According to ωB97M-V//ωB97X-D3(BJ), gaseous Hf(NH2)2 (name: diamidohafnium) (remark: not checked against measurements; the spin-orbit correction may lower a closed shell slightly too much) has a VIE of 6.63 eV and an IP_ad of 6.36 eV. At the r2SCAN level, an In atom (with a share of the trapped electrons; neighbours O at 2.12, 2.12, 2.17 and 2.21 Å; nearest metal Ga at 2.83 Å; 1.94 Å from the defect) at an O vacancy (charge 0; the missing O was bonded to 1 In, 2 Ga and 1 Zn; nearest metals Ga at 1.5 Å, In at 1.9 Å, Zn at 2.0 Å, Ga at 2.4 Å and In at 3.2 Å) in amorphous phase of In-Ga-Zn-O with 2:1:3 cation stoichiometry (remark: not checked against measurements; a learned potential made the glass; with the core hole its sign may differ) shows an initial-state indium 1s core-electron binding energy minus its mean value in the film without defects of 0.11 eV and a defect-induced initial-state shift in the In 1s binding energy of the same atom of 0.18 eV. According to ωB97M-V//r2SCAN+rVV10, the reaction O-[C3H9Si]* + HfCp2Me2 → O-Hf(C5H5)2Me* + [C3H9Si]Me (HfCp2Me2 = bis(cyclopentadienyl)dimethylhafnium) at a full inhibitor layer of (dimethylamino)trimethylsilane (bound by SiMe3(NMe2) + H* → SiC3H9* + C2H7N; 2.5 per nm²) on OH-terminated amorphous HfO2 (6.7 OH nm⁻²) (surface cell area 1.19 nm²) (remark: not checked against measurements; from a constrained structure, not a true saddle; one patch of a glass that a learned potential made) has a transition-state energy relative to the separated reactants of 2.87 eV and a ΔE‡ (from the adsorbed state) of 3.76 eV. According to HSE06+D3(BJ)//r2SCAN+rVV10, a 6-atom Ir cluster on α-cristobalite SiO2(101) at 4.9 F nm⁻² (lowest-energy structure found, unreacted with the surface) (remark: the same calculation in r2SCAN+rVV10 missed its lab check; rests on an intact structure that is metastable against reacting with the surface) has a per-atom atomisation energy of the adsorbed cluster into gas-phase atoms, leaving the clean slab of 3.56 eV and a fragmentation energy into adsorbed clusters of 4 and 2 atoms of 4.64 eV. At the RPBE on r2SCAN geometries level, a molybdenum dopant on a nickel site (Mo_Ni) in cubic nickel monoaluminide in Pm-3m (chemical potentials bounded by the elemental phases or spontaneous vacancy formation, competing compounds not considered) (remark: not checked against measurements) shows a defect formation energy of dissolved Mo, Ni-rich chemical potentials, bulk Mo reference of 1.78 eV and a defect formation energy of dissolved Mo, Al-rich chemical potentials, bulk Mo reference of 0.74 eV. According to RPBE//rev-vdW-DF2, adsorbed MoO2(CH3)Br on Mo(110) (remark: the same calculation in rev-vdW-DF2 missed its lab check) has an E_form (ref. Mo(s), HBr(g), CH4(g), H2O(g), H2(g)) of -1.98 eV. According to r2SCAN, polar orthorhombic (Pca21) ZrO2 with Ga on 3.12% of the cation sites and F on 1.56% of the anion sites (stress-free, one quasi-random Zr31GaO63F cell) has a mean static relative permittivity at constant strain of 25.8, an ε_11^S (static, a = long axis) of 21.7, an ε_b at fixed strain (static) of 27.7 and an ε_33^S (static, polar axis c) of 28.1. According to r2SCAN+rVV10, the reaction N-H* + HfCl4 → N-HfCl3* + HCl at a full inhibitor layer of dichlorodimethylsilane (bound by SiMe2Cl2 + H* → SiC2H6Cl* + HCl; 2.6 per nm²) on amorphous Si3N4 with 4.3 NH2 and 4.3 NH per nm² (1.16 nm² cell) (remark: one patch of a glass that a learned potential made; the slab has a lower form) has a QTAIM charge of the reacting N atom at the transition state of -1.72 e, a QTAIM charge of the reacting H atom at the transition state of 0.43 e, a QTAIM charge of the reacting Hf atom at the transition state of 2.52 e and a QTAIM charge of the reacting Cl atom at the transition state of -0.58 e.